Simulation summary

monoclinic SnGe2N4 (P2_1/m, No. 11)
functional: DFT-PBEsol
remark: doubtful
directionally averaged hole effective mass (harmonic mean): 4.958 m0